| Compound | Case | Method | Remark | E_des of the etch product [eV] |
|---|---|---|---|---|
| fluorinated (110) surface of rutile SnO2 bearing 9.3 F atoms per nm² | reaction Sn(tfac)4* → Sn vacancy + Sn(tfac)4(g) (tfac = trifluoroacetylacetonate) at a top Sn atom (originally bonded to 5 O and 1 F), periodic surface cell, 1.29 nm² in area | HSE06-D3(BJ)//r2SCAN+rVV10 | not checked against measurements; a state may be metastable; crowded by its periodic images; sensitive to the slab's thickness; the last uptake includes an O atom's return to its site | 2.44 |
| fluorinated anatase TiO2(101) surface bearing 10.3 F per nm² | reaction Ti(NMe2)3* + F* → Ti vacancy + TiF(NMe2)3(g) at a top Ti atom (originally bonded to 4 O and 2 F), periodic surface cell, 1.16 nm² in area | HSE06-D3(BJ)//r2SCAN+rVV10 | not checked against measurements; a state may be metastable | 3.14 |
| α-AlF3(01-12) at its sixfold-coordinated site | reaction Al(en)* + 3 F* → Al vacancy + AlF3(en)(g) (en = ethylenediamine) at a top Al atom (originally bonded to 6 F), periodic surface cell, 1.92 nm² in area | RPBE//r2SCAN+rVV10 | not checked against measurements | 4.05 |
| (111) CdF2 | reaction Cd(acac)* + F* → Cd vacancy + CdF(acac)(g) at a top Cd atom (originally bonded to 7 F), periodic surface cell, 1.50 nm² in area | RPBE//r2SCAN+rVV10 | not checked against measurements | 1.08 |
| bare amorphous Al2O3 | reaction AlCl3(py)* + 3 H* (on O) → Al vacancy holding 3 H + AlCl3(py)(g) (py = pyridine) at a top Al atom (originally bonded to 3 O), 1.11 nm² cell | RPBE//r2SCAN+rVV10 | not checked against measurements; a state may be metastable; one patch of a glass that a learned potential made | 1.01 |
| (110) MgF2 | reaction Mg(THF)2* + 2 F* → Mg vacancy + MgF2(THF)2(g) at a top Mg atom (originally bonded to 5 F), periodic surface cell, 1.58 nm² in area | RPBE//r2SCAN+rVV10 | not checked against measurements; a state may be metastable | 2.27 |
| β-ZrF4 (100) facet | reaction Zr(N2H4)* + 4 F* → Zr vacancy + ZrF4(N2H4)(g) at a top Zr atom (originally bonded to 6 F), periodic surface cell, 1.54 nm² in area | RPBE//r2SCAN+rVV10 | not checked against measurements; a state may be metastable | 0.76 |
| fivefold-coordinated site on ScF3(100) | reaction Sc(tfac)2* + F* → Sc vacancy + ScF(tfac)2(g) (tfac = trifluoroacetylacetonate) at a top Sc atom (originally bonded to 5 F), periodic surface cell, 1.62 nm² in area | ωB97M-V//r2SCAN+rVV10 | not checked against measurements; a state may be metastable; includes a rearrangement of the surface; the vacancy's form may be peculiar to r2SCAN+rVV10 | 4.92 |
| surface-fluorinated monoclinic ZrO2(-111) (F coverage: 18.0 atoms/nm²) | reaction Zr(SCH3)3* + F* → Zr vacancy + ZrF(SCH3)3(g) at a top Zr atom (originally bonded to 6 F; already out on the surface, 6.4 Å from its lattice site), with surface reconstruction, 1.33 nm² surface cell | rev-vdW-DF2//r2SCAN+rVV10 | not checked against measurements; a state may be metastable; includes a rearrangement of the surface; the surface has many rebuilt forms, and lower ones may exist; the surface is metastable, as it has a lower form | 3.02 |
| fluorinated bixbyite Y2O3(111) with 3.1 F/nm² | reaction Y(CO)* + 3 F* → Y vacancy + YF3(CO)(g) at a top Y atom (originally bonded to 3 O and 3 F), periodic surface cell, 1.94 nm² in area | RPBE//r2SCAN+rVV10 | not checked against measurements; a state may be metastable | 5.57 |
| (100) face of ZnCl2 in the δ phase | reaction Zn(tfac)2* → Zn vacancy + Zn(tfac)2(g) (tfac = trifluoroacetylacetonate) at a top Zn atom (originally bonded to 4 Cl), periodic surface cell, 1.82 nm² in area | r2SCAN+rVV10 | not checked against measurements; a state may be metastable | 1.84 |
| (01-12) InF3 | reaction In(acnac)2* + F* → In vacancy + InF(acnac)2(g) (acnac = 4-iminopent-2-en-2-olate) at a top In atom (originally bonded to 6 F), periodic surface cell, 1.17 nm² in area | ωB97M-V//r2SCAN+rVV10 | not checked against measurements; a state may be metastable; crowded by its periodic images | 4.22 |
| (10-10) LaCl3 | reaction La(OCH3)3* → La vacancy + La(OCH3)3(g) at a top La atom (originally bonded to 8 Cl), periodic surface cell, 1.96 nm² in area | ωB97M-V//r2SCAN+rVV10 | not checked against measurements; a state may be metastable | 5.59 |
| CuCl2(001) | reaction Cu(OH)* + Cl* → Cu vacancy + CuCl(OH)(g) at a top Cu atom (originally bonded to 4 Cl), 1.67 nm² cell | RPBE//r2SCAN+rVV10 | not checked against measurements; a lower magnetic state may exist; its electronic state is in doubt | 1.65 |
| (110) CuCl | reaction Cu(NH3)2* + Cl* → Cu vacancy + CuCl(NH3)2(g) at a top Cu atom (originally bonded to 3 Cl), periodic surface cell, 1.60 nm² in area | rev-vdW-DF2//r2SCAN+rVV10 | not checked against measurements; a state is an ion pair, not a neutral adsorbed molecule; the whole slab distorted, so it may not be the real surface | 2.30 |
| HfF4(100) with a single HfF4 unit added | reaction HfI2* + 2 F* → HfF2I2(g) at the added Hf atom (originally bonded to 6 F), periodic surface cell, 1.52 nm² in area | rev-vdW-DF2//r2SCAN+rVV10 | not checked against measurements | 1.33 |
| (110) CuBr | reaction Cu(py)2* + Br* → Cu vacancy + CuBr(py)2(g) (py = pyridine) at a top Cu atom (originally bonded to 3 Br), periodic surface cell, 1.78 nm² in area | r2SCAN+rVV10 | not checked against measurements; the whole slab distorted, so it may not be the real surface | 2.22 |
| β-PbF2 (111) facet | reaction PbCl2* → Pb vacancy + PbCl2(g) at a top Pb atom (originally bonded to 7 F), periodic surface cell, 1.35 nm² in area | r2SCAN+rVV10 | not checked against measurements; may include a rearrangement of the surface; the vacancy's form may be peculiar to r2SCAN+rVV10 | 2.75 |
| (110) ZnF2 | reaction Zn(acnac)2* → Zn vacancy + Zn(acnac)2(g) (acnac = 4-iminopent-2-en-2-olate) at a top Zn atom (originally bonded to 5 F), periodic surface cell, 1.65 nm² in area | RPBE//r2SCAN+rVV10 | not checked against measurements; a state may be metastable | -0.81 |
| HfOF2 in the amorphous phase | reaction HfBr4* → Hf vacancy + HfBr4(g) at a top Hf atom (originally bonded to 6 F), periodic surface cell, 1.39 nm² in area | r2SCAN+rVV10 | not checked against measurements; a state may be metastable; one site of one small amorphous model | 2.29 |
| NiCl2(10-14) with a single NiCl2 unit added | reaction Ni(THF)* + 2 Cl* → NiCl2(THF)(g) at the added Ni atom (originally bonded to 4 Cl), periodic surface cell, 1.44 nm² in area | RPBE//r2SCAN+rVV10 | not checked against measurements | 0.12 |
| bare r-GeO2(110) (r = rutile) | reaction Ge(hfac)4* + 4 H* (on O) → Ge vacancy holding 4 H + Ge(hfac)4(g) at a top Ge atom (originally bonded to 5 O), periodic surface cell, 1.43 nm² in area | HSE06-D3(BJ)//r2SCAN+rVV10 | not checked against measurements; a state may be metastable; crowded by its periodic images; sensitive to the slab's thickness | 1.92 |
| fivefold-coordinated site on CrF3(01-12) | reaction Cr* + 3 F* → Cr vacancy + CrF3(g) at a top Cr atom (originally bonded to 5 F), periodic surface cell, 1.27 nm² in area | HSE06-D3(BJ)//r2SCAN+rVV10 | not checked against measurements; includes a rearrangement of the surface | 5.77 |
| chlorinated monoclinic HfO2(-111), with 9.2 Cl per nm² | reaction Hf(tfac)4* → Hf vacancy + Hf(tfac)4(g) (tfac = trifluoroacetylacetonate) at a top Hf atom (originally bonded to 4 O and 3 Cl), 1.31 nm² cell | RPBE//r2SCAN+rVV10 | not checked against measurements; crowded by its periodic images; includes the strain of a crowded layer; may include a rearrangement of the surface | -0.57 |
| bare (010) surface of β-Ga2O3 | reaction Ga(SCH3)3* + 3 H* (on O) → Ga vacancy holding 3 H + Ga(SCH3)3(g) at a top Ga atom (originally bonded to 3 O), periodic surface cell, 1.37 nm² in area | r2SCAN+rVV10 | not checked against measurements; a state may be metastable; the surface is metastable, as it has a lower form | 4.23 |
| LiF(100) | reaction Li(CF3COO)* → Li vacancy + Li(CF3COO)(g) at a top Li atom (originally bonded to 5 F), 1.18 nm² cell | HSE06-D3(BJ)//r2SCAN+rVV10 | not checked against measurements | 3.38 |
| (10-14) MnCl2 | reaction Mn(CNCH3)2* + 2 Cl* → Mn vacancy + MnCl2(CNCH3)2(g) at a top Mn atom (originally bonded to 5 Cl), periodic surface cell, 1.58 nm² in area | rev-vdW-DF2//r2SCAN+rVV10 | not checked against measurements; a state may be metastable | 1.99 |
| fivefold-coordinated site on GaF3(01-12) | reaction Ga(NH2)2* + F* → Ga vacancy + GaF(NH2)2(g) at a top Ga atom (originally bonded to 5 F), periodic surface cell, 2.01 nm² in area | RPBE//r2SCAN+rVV10 | not checked against measurements; a state may be metastable | 3.04 |
| Ni(111) slab with an adatom | reaction Ni(CH3COO)* → Ni(CH3COO)(g) at the added Ni atom (originally bonded to 3 Ni), periodic surface cell, 1.30 nm² in area | rev-vdW-DF2//r2SCAN+rVV10 | not checked against measurements | 3.48 |
| (100) AgCl | reaction Ag(TMEDA)* + Cl* → Ag vacancy + AgCl(TMEDA)(g) (TMEDA = tetramethylethylenediamine) at a top Ag atom (originally bonded to 4 Cl), periodic surface cell, 1.81 nm² in area | HSE06-D3(BJ)//r2SCAN+rVV10 | not checked against measurements; the whole slab distorted, so it may not be the real surface | 2.68 |
| (0001) LaF3 | reaction La(dmae)2* + F* → La vacancy + LaF(dmae)2(g) (dmae = 2-dimethylaminoethoxide) at a top La atom (originally bonded to 9 F), periodic surface cell, 1.33 nm² in area | r2SCAN+rVV10 | not checked against measurements; a state may be metastable; crowded by its periodic images | 6.81 |
| (110) NiF2 | reaction Ni(PMe3)* + 2 F* → Ni vacancy + NiF2(PMe3)(g) at a top Ni atom (originally bonded to 5 F), periodic surface cell, 1.20 nm² in area | HSE06-D3(BJ)//r2SCAN+rVV10 | not checked against measurements; a structure isn't fully relaxed; another spin state is close in energy | 5.97 |